DFT results

r2SCAN meta-GGA run on tetragonal MoFe3Al6Si2 [No. 123] finished: formation enthalpy = -0.27 eV/atom
r²SCAN+rVV10 run on monoclinic CoBi3 [No. 14] finished: formation enthalpy = 0.13 eV/atom